Simulation summary

Task: estimate the r2SCAN result for Cu2In3 (#164).
Answer: lowest ω_opt(Γ) (< 0 if imaginary) 66.07 1/cm